| formula | space group | case | functional | remark | surface formation energy [J/m²] |
|---|---|---|---|---|---|
| tetragonal KAg2VO4 | #121 | (100) slab, 14.5 Å thin film | DFT (r2SCAN) | - | 0.42 |
| orthorhombic Ba2SrAg | #62 | (100) slab, 12.7 Å thin film | hybrid DFT (HSE06) | doubtful: it includes the strain energy of another functional's geometry | 0.42 |